Calculated properties

With r2SCAN meta-GGA, we obtain for PbSr4O5 (C2/m) a mean distance d_avg of the 6 nearest atoms from the Pb site of 2.639 Å.